Within HSE06, Cs2NiCl6 (Fm-3m) is found to have a calculated direct gap E_g^dir of 1.90 eV.
Within r2SCAN, Na₂MgSnS₄ (P2/m, #10) is found to have a calculated direct gap E_g^dir of 1.33 eV.